TiSi2(001) (Strukturbericht C54, clean surface), N atom (bonded to C and W, and to Ti of the surface) of intact adsorbed W(NtBu)2(NMe2)2, θ = 0.64 nm⁻² by r2SCAN+rVV10 (remark: the thin slab distorts; the surface is metastable, as it has a lower form; partly dissociated, with a bond stretched by over 18%; a bond of the surface opens) -> d(N–C) 1.49 Å, d(N–W) 2.04 Å, N–Ti bond length to the surface 1.90 Å, vertical position with respect to the top non-H surface atom prior to adsorption 2.1 Å
elementary step SiH2I2* → SiHI2* + H* at the Si/Ti-terminated (0001) surface of Ti5Si3 by rev-vdW-DF2 (remark: this method missed its lab check; the program warned about an electronic state; an adsorbate has partly split; the barrier may be too low, as DFT didn't follow the whole path; it probably has a faster way to split) -> ETS − EIS, with the adsorbed reactant as initial state 0.44 eV
cubic RhAl [#221], La incorporated on the Al sublattice (LaAl) by optB86b-vdW on r2SCAN geometries (remark: not checked against measurements) -> heat of solution of lanthanum (references: bulk La and bulk Al) 3.27 eV
R3m-structured InGaZnO4 with 4.9×10²⁰ Ti atoms per cubic centimeter in place of 4% of its In atoms, crystalline, Ga and Zn in distinct layers, ordered neutral dopants, lattice constants fixed at pristine r2SCAN values, SOC neglected by LAK on r2SCAN geometries (remark: the same calculation in HSE06 missed its lab check) -> calculated Eg(charged) − Eg(neutral) for the undoped host with as many extra electrons in jellium 0.006 eV, blue shift of the absorption edge of the undoped host at the same electron concentration in jellium 0.773 eV, electron optical mass in the jellium-doped pure host at equal carrier density 0.359 mₑ, bare plasma frequency ωp of the dopant-free host with equally many electrons in jellium 1.37 eV
reaction Ru(dmbd)(CO)3* → Ru(dmbd)(CO)2* + CO* on Ru(10-15) precovered with 11.8 H per nm², 1.69 nm² cell, dmbd: 2,3-dimethylbutadiene by optB88-vdW//rev-vdW-DF2 (remark: the same calculation in rev-vdW-DF2 missed its lab check on clean surfaces' barriers; an adsorbed state may be short-lived; it may split as it lands) -> ETS − EIS, with the adsorbed reactant as initial state 0.15 eV
amorphous Ga-Zn oxide (Ga:Zn = 1:5), Zn atom (bonded to 4 O; 2.63 Å from the defect) at an O vacancy with one H 2.3 Å away (charge -1; as H on metal; the missing O was bonded to 1 Ga and 3 Zn; the metals nearest to the vacant site are Zn at 1.3 Å, Ga at 1.5 Å, Zn at 2.0 Å, Zn at 2.4 Å and Zn at 3.5 Å) by HSE06 on r2SCAN geometries (remark: such values missed their lab check; a learned potential made the glass; metals trap two of the electrons, and in HSE06 such forms are almost never as stable as charge +1; the sign means little, as η is near 1) -> ⁶⁷Zn quadrupole coupling C_Q (eQV_zz/h) -17.6 MHz
SiCl2I adsorbate on a Sc/Si-terminated ScSi(010) slab (bulk axes c < a < b) by RPBE//rev-vdW-DF2 (remark: the same calculation in rev-vdW-DF2 missed its lab check) -> formation energy relative to HCl(g), SiH4(g), HI(g) and H2(g) -3.73 eV
reaction Hf(CpH)(NH2)CpCl* → Hf(CpH)(NH2)(Cp)* + Cl* on Hf/N-terminated HfN(100) by rev-vdW-DF2 -> Hf-Cl bond length in the transition state (breaking bond) 3.47 Å, abs(ν_imag) at the TS, rigid slab 39 cm⁻¹, net adsorbate charge at the transition state from Bader analysis -1.07 e, ΔE_ZPE‡ for the forward reaction -0.04 eV
hydroxylated anatase TiO2(001), with 4.7 terminal OH per nm², Ti atom (in C6H15O3Ti; bonded to 3 O, and to 2 O of the surface) of the adsorbed product of the step O-H* + Ti(OEt)4 → O-Ti(OEt)3* + EtOH, coverage 0.78 per nm² by HSE06 ΔSCF on r2SCAN+rVV10 geometries (remark: its lab check passed, but had no case like this; the real surface's full reconstruction is left out; its calibration, in a metal, may not carry over; the product may have lower forms; less sure for a transition metal in a compound) -> Ti 2p3/2 BE (vs. E_vac of the adsorbate-free surface, one-point calibration to experiment) 463.12 eV
the aqueous oxidation of the Ge-Si bond of Ge(OH)3-SiH3 (a cluster model of SiGe) by peracetic acid, 3 further explicit waters, etchant at 1 mol/L, multistep oxidation by PBE0-D3(BJ)/SMD//B3LYP-D4 (remark: this method missed its lab check) -> Gibbs energy of the first transition state relative to the separated reactants (Si-O forms, Ge-Si breaks and 3 H transfers, 25 °C) 60.5 kJ/mol, intermediate-state free energy ΔG measured from the separate reactants at 25 °C (bond ruptured, nothing bound in its place) 20.9 kJ/mol, Gibbs energy of the second transition state relative to the separated reactants (Ge-O forms, O-O breaks and H transfer, 25 °C) 36.9 kJ/mol
rhombohedral ordered PbZr0.5Ti0.5O3 [#160], Ag incorporated on the Ti sublattice (AgTi), chemical potentials referenced to the elemental phases by HSE06 (remark: a hybrid suits this metal reservoir poorly; not checked against measurements) -> thermodynamically stable charge state at EF = E_VBM + Eg/2 -3 e, formation energy (charge 0, Fermi level at VBM) 12.57 eV, formation energy (charge -1, Fermi level at VBM) 12.99 eV, formation energy (charge -2, Fermi level at VBM) 14.07 eV, formation energy (charge -3, Fermi level at VBM) 15.35 eV
monoclinic ZrO2, Sr incorporated on the Zr sublattice paired with Nb incorporated on the Zr sublattice (SrZr–NbZr), charge -2, spin 1/2, about C1 symmetry, nucleus: Sr with 7 O at 2.29 to 2.48 Å, part of the defect, 3.34 Å from the atom with the most spin by HSE06 (remark: the isotropic part lacks core polarization) -> isotropic HFC of ⁸⁷Sr -0.31 MHz, ⁸⁷Sr anisotropic hyperfine coupling b (A∥ = a + 2b) -0.12 MHz
Si0.5Ge0.5(100)-(2×1) with one Cl per dimer atom, etch step Cl(g) → Cl (on the site's own Ge), with none of the surface's bonds parted, though Ge-Ge is stretched to 3.0 Å (the first reaction of Cl• near the Ge-Si dimer bond of (*Ge)2(*SiCl)GeCl), Ge site with starting neighbours Cl 2.16 Å, Ge 2.44 Å, Ge 2.45 Å, Si 2.47 Å, cell area 1.22 nm² by RPBE//r2SCAN+rVV10 (remark: r2SCAN+rVV10 missed its lab check on barriers; a structure isn't fully relaxed; another bond may react more easily; its electronic state is in doubt; one random arrangement of the alloy; semilocal DFT tends to lower or remove radicals' barriers; the etchant has already bound at the start; the saddle covers only part of the step; the saddle may be that of another motion) -> reverse reaction barrier 0.08 eV
hydroxylated wurtzite ZnO(0001) (5.6 bridging OH/nm²), C atom (bonded to 3 H and Si; one of 3 alike) of intact adsorbed SiMe3(NMe2), θ = 0.92 nm⁻² by r2SCAN ΔSCF on r2SCAN+rVV10 geometries (remark: its lab check passed, but had no case like this; the slab has an unscreened polarization field; the slab's own field lowers the top's lines by roughly 0.2 eV against the substrate's; a bond of the surface opens) -> C 1s BE (vs. E_vac of the adsorbate-free surface, one-point calibration to experiment) 288.40 eV
(100) surface of HfF4, ligand transfer F* + SiBr4 → Br* + SiFBr3, which hands Br to a top Hf atom (originally bonded to 6 F), 1.52 nm² surface cell by RPBE//r2SCAN+rVV10 (remark: not checked against measurements) -> energy of the most strongly bound state found relative to the separated reactants 0.63 eV
amorphous In-Ga-Zn oxide (In:Ga:Zn = 2:3:1), In atom (bonded to 4 O and 1 H; to 4 O without the defect; 2.02 Å from the defect) at interstitial H (charge -1; as H on metal; nearest metals In at 2.0 Å, In at 2.0 Å, Ga at 2.6 Å, Zn at 3.2 Å and In at 3.3 Å) by r2SCAN (remark: not checked against measurements; a learned potential made the glass; usually not the lowest form at this charge; without the cell's charged background, about 0.2 eV higher per unit of positive charge; with the core hole its sign may differ) -> In 1s binding energy shift in the initial-state approximation, relative to the In mean in the pristine film -0.08 eV, initial-state In 1s core-level binding energy shift relative to the same atom in the defect-free structure -0.05 eV